First-principles data

Task: estimate the r2SCAN+rVV10 result for CoCp2 adsorbed on chlorinated monoclinic HfO2(-111), with 2.3 terminal Cl and 6.9 bridging Cl per nm² (coverage 0.76 per nm², intact) (remark: not checked against measurements; the gap nearly closes, so it's sensitive to the cell and method).
Answer: electronic adsorption energy ΔE_ads, exothermic negative -0.70 eV

Q: What does HSE06 give for the complex formed by Ca at the Al position and Si at the Al position in α-alumina (R-3c) (charge -1, spin 1/2, about C1 symmetry, nucleus: Al with 6 O at 1.83 to 2.02 Å, 3.43 Å from the atom with the most spin) (remark: this charge is never the stable one; the isotropic part lacks core polarization)?
A: The isotropic hyperfine parameter a for ²⁷Al is 28.6 MHz and the ²⁷Al dipolar hyperfine coupling b (A_∥ = a_iso + 2b) is 1.53 MHz.

Task: estimate the PBEsol result for Fe on Zr's site in rock-salt ZrN (Fm-3m) (remark: it may have changed its form; not checked against measurements).
Answer: ΔE_f at +2% biaxial strain in the (001) plane 66 meV

Q: What does r2SCAN on r2SCAN+rVV10 geometries give for an antipolar Pbca Hf0.5Zr0.5O2 (011) slab in vacuum (8 cation layers) (indexed on a 10.0 × 5.2 × 5.1 Å cell, Hf and Zr in alternate planes, with 3 H2O taken up on each face per 73 Å² cell) (remark: not checked against measurements)?
A: The E − E_ref (ref.: bulk monoclinic P21/c with isolated H2O at 0 K) is 189.9 meV per cation and the energy of the parent bulk crystal relative to the bulk monoclinic (P21/c) phase is 40.9 meV per cation.

Task: estimate the r2SCAN result for a Zn atom (bonded to 4 O at 1.92 to 2.07 Å) (the higher in coupling of 2 such) in amorphous indium-zinc oxide (1:5 In:Zn) (defect-free, quenched sample 6) (remark: such values missed their lab check; a learned potential made the glass).
Answer: ⁶⁷Zn quadrupole coupling constant (C_Q) 25.5 MHz and quadrupole asymmetry parameter η 0.70

Task: estimate the ωB97M-V//ωB97X-D3(BJ) result for the gas-phase ligand exchange Mo(N(CH3)2)4 + Al(CH3)3 → Mo(N(CH3)2)3(CH3) + Al(N(CH3)2)(CH3)2 (remark: not checked against measurements; a ground state's spin is unsure).
Answer: ΔH of reaction at 298 K 2.8 kJ mol⁻¹, Gibbs free energy of reaction at 100 °C and 1 bar -2.4 kJ mol⁻¹, Gibbs free energy of reaction at 200 °C and 1 bar -4.6 kJ mol⁻¹, Gibbs free energy of reaction at 300 °C and 1 bar -6.8 kJ mol⁻¹ and Gibbs free energy of reaction at 400 °C and 1 bar -9.2 kJ mol⁻¹

Q: What does LDA + Kubo-Greenwood on PBEsol geometries give for randomly placed Nb atoms on Cu sites in Cu (Fm-3m) (2.9 per 100 lattice sites, atoms at rest, averaged over directions)?
A: The residual resistivity ρ_0 is 40.0 micro-ohm cm and the residual resistivity per unit defect concentration is 14 μΩ cm per % of sites.

Q: What does r2SCAN give for an O atom (neighbours Ga at 1.83 Å (which has 4 O), Ga at 1.92 Å (4 O), Ga at 1.96 Å (3 O); 3.3 Å from the defect) at an O vacancy (charge 0; the missing O was bonded to 3 In and 1 Ga; nearest metals Ga at 1.6 Å, In at 2.1 Å, In at 2.6 Å, In at 2.6 Å and Ga at 3.6 Å) in amorphous indium-gallium oxide (1:1 In:Ga) (remark: such values missed their lab check; a learned potential made the glass)?
A: The ¹⁷O quadrupolar coupling constant C_Q is 6.85 MHz and the quadrupole asymmetry parameter η is 0.19.

Q: What does rev-vdW-DF2 give for the H-abstraction step of adsorbed Mo((CH3)3CN)2(N(CH3)2)2 on Mo(110) at an Zn areal density of 14.3 nm⁻², yielding Mo((CH3)3CN)2(CH3NCH2)(N(CH3)2)* and H* (1.75 nm² cell) (remark: this method missed its lab check on clean surfaces' barriers; it binds differently on the clean surface)?
A: The transition-state destabilisation relative to the clean surface, both energies referenced to the gas (positive = less stable) is 4.61 eV.

Q: What does r2SCAN ΔSCF give for a Ga atom (neighbours O at 1.82, 1.84 and 1.88 Å; H at 1.59 Å; nearest metal Ga at 2.87 Å; 1.59 Å from the defect) at an O vacancy holding two H (charge +2; as one H on metal and a hydroxyl; the missing O was bonded to 3 Ga; nearest metals Ga at 1.8 Å, Ga at 2.1 Å, Ga at 2.1 Å, Ga at 3.1 Å and Ga at 3.6 Å) in amorphous indium-gallium oxide (1:5 In:Ga) (remark: not checked against measurements; a learned potential made the glass; without the cell's charged background, about 0.2 eV higher per unit of positive charge)?
A: The core-electron binding energy shift ΔCEBE of Ga 2p from the Ga mean in the defect-free film is -0.03 eV.

Task: estimate the HSE06 result for interstitial hydrogen close to the interface between Al2SiO5 and GaN(0001) (3.9 Å into the GaN from interface 1, the Ga face, (0001), of GaN against Al2SiO5, bonded to 1 N at charge +1, bonded to 3 Ga at charge -1, Fermi level at the VBM of GaN, against H2 molecules) (remark: one site in one model; not checked against measurements).
Answer: defect formation energy in charge state +1 -0.76 eV

Q: What does r2SCAN+rVV10 give for the reaction 1/2 S2(g) → S(surface) on 3.7 S/nm² adsorbed on the initially bare 4H-SiC (11-20) surface (1.07 nm² cell) (remark: this method missed its lab check on metals)?
A: The mean ΔE_rxn from zero up to this coverage is -2.35 eV and the coverage-averaged reaction energy, 0.9 nm⁻² → this coverage is -2.44 eV.

Q: What does r2SCAN+rVV10 give for Al,H-codoped monoclinic Hf0.5Zr0.5O2 (P21/c) with Al on 3.12% of cation sites and H on 1.56% of anion sites (stress-free, one quasi-random Zr16Hf15AlO63H cell) (remark: not checked against measurements)?
A: The one third of the trace of the optical dielectric tensor is 4.69.

Q: What does RPBE//rev-vdW-DF2 give for the reaction AlH3(N(CH3)3)* → AlH3* + N(CH3)3* on Al-terminated Al3Ti(110) precovered with 3.6 N(CH3)2 per nm² (1.4 nm² cell) (remark: an adsorbed state may be short-lived; it may split as it lands; getting through the layer probably has a higher barrier; no saddle, as the path falls straight to the products; the reactant is unbound in this method, so this means little)?
A: The proposed-path barrier height above the adsorbed initial state is 0.55 eV.

Q: What does r2SCAN give for the Sn–vacancy pair moving on the Ti sublattice in Ti2CN (I4_1/amd) (an ordered alloy)?
A: The net Bader charge of the Sn atom in the transition state is 1.97 e, the local magnetic moment on Sn in the transition state is 0 μ_B, the relaxation volume ΔV_rel at the transition state is 10.6 Å^3, the nearest tin-nitrogen distance at the transition state is 2.13 Å and the nearest tin-carbon distance at the transition state is 2.18 Å.

Task: estimate the RPBE on r2SCAN+rVV10 geometries result for an orthorhombic (Pca2_1) Hf0.5Zr0.5O2(001) ferroelectric capacitor with Ti-terminated TiN(111) electrodes at zero bias (10 cation planes thick, ordered alloy, rock-salt TiN strained to fit the film, abrupt single-domain model, polarization counted from cubic fluorite) (remark: not checked against measurements; the film became distorted at an interface).
Answer: through-thickness electric field in the film (positive along P, negative against it) -1.9 MV/cm

Q: What does r2SCAN+rVV10 give for the etch step CF3(g) → CF3 (on the site's neighbour Si), with none of the surface's bonds parted (the first reaction of CF3• near the Si-Si back bond of (*Si)2(*SiF)SiF) on Si(100)-(2×1):F with one F per dimer atom (1.18 nm² cell) (remark: its k-points omit Γ, so the gap may be too wide)?
A: The energy of the highest occupied state of the initial slab, referenced to vacuum is -6.77 eV and the slab LUMO energy vs. vacuum before the reaction step is -5.34 eV.

Q: What does PBEsol ΔSCF on r2SCAN+rVV10 geometries give for a surface O atom (bonded to H and Si, and to La of the adsorbate; 0.2 Å below the adsorbate-free surface's top heavy atom) beside the adsorbed product of the step O-La(C5H5)2* + O3 → O-La(C5H5)(C5H5O3)* (earlier: LaCp3 binds at O-H and loses Cp as CpH) on low-cristobalite SiO2 (101) facet terminated by single silanols at 4.9/nm² (coverage 0.61 per nm²) (remark: its lab check passed, but had no case like this; the product may have lower forms)?
A: The O 1s core-level binding energy (CLBE, from the surface's pre-adsorption vacuum level, aligned to one measured peak) is 537.89 eV and the O 1s binding energy shift relative to the substrate peak is -0.05 eV.

Task: estimate the ωB97M-V//ωB97X-D3(BJ) result for the gas-phase ligand exchange SiH3N(CH3)2 + Si(CH3)3(N(CH3)2) → SiH2(N(CH3)2)2 + SiH(CH3)3.
Answer: Eckart tunneling correction factor for the highest transition state at 100 °C 1, Eckart tunneling correction factor for the highest transition state at 200 °C 1, Eckart tunneling correction factor for the highest transition state at 300 °C 1 and Eckart tunneling correction factor for the highest transition state at 400 °C 1

Q: What does ωB97X-D3(BJ) give for the gas-phase protolysis NbH3F2 + H2 → NbH4F + HF?
A: The r(Nb–H) for the bond formed in the first product is 1.70 Å, the Nb-H Mayer BO (bond formed, product 1) is 0.95, the q_Hirshfeld(Nb) in product 1 is 0.75 e, the d(H–F) of the new bond in the second product is 0.93 Å and the second-product Mayer bond order for the newly created H–F bond is 0.97.

Q: What does HSE06 ΔSCF on r2SCAN geometries give for an O atom (neighbours Ga at 1.84 Å (which has 4 O), In at 2.02 Å (4 O), In at 2.08 Å (5 O); 2.44 Å from the defect) at an O vacancy holding one H (charge +1; as H on metal; the missing O was bonded to 3 In and 1 Ga; nearest metals In at 2.3 Å, In at 2.4 Å, Ga at 2.4 Å, In at 2.5 Å and Ga at 2.8 Å) in amorphous phase of In-Ga-Zn-O with 2:3:1 cation stoichiometry (remark: not checked against measurements; a learned potential made the glass; without the cell's charged background, about 0.2 eV higher per unit of positive charge)?
A: The core-electron binding energy shift ΔCEBE of O 1s from the O mean in the defect-free film is 0.55 eV.

Q: What does rev-vdW-DF2 give for an ordered monolayer of the sulfonic acid C12H26O3S (R-SO3H → RSO3* + ½ H2, R = dodecyl) on unmodified aluminum (111) (4.84 molecules per nm², 1 per cell) (remark: not checked against measurements)?
A: The surface work function prior to functionalisation is 4.32 eV.

Q: What does r2SCAN+rVV10 give for a free-standing (100) film of 8 cation layers cut from rock salt (Fm-3m) AlN (2×2 cell, with 3 H2O taken up on each face per 32 Å² cell) (remark: not checked against measurements; it may have no barrier to the lower form; only metastable)?
A: The surface stress component parallel to the 5.70 Å lattice vector (positive = tensile) is 2.26 N/m, the surface stress perpendicular to the 5.70 Å cell edge (tensile positive) is 3.43 N/m and the magnitude of the surface stress f_xy (x along the 5.70 Å cell edge) is 0.00 N/m.

Q: What does r2SCAN give for the Mo2N (fcc metal with ordered N in half of its octahedral holes)(001) / fcc Rh(111) junction (listed from the bottom up, matched at 5:15 surface cells, strained by up to 1.9%, each crystal's close-packed rows turned from the last one's by 4°) (remark: an idealized interface)?
A: The interlayer spacing (between the lower Mo2N and the upper Rh) is 2.29 Å, the shortest distance from N atoms in the lower Mo2N to atoms of the upper Rh slab is 2.19 Å and the shortest distance from Mo atoms in the lower Mo2N to atoms of the upper Rh slab is 2.44 Å.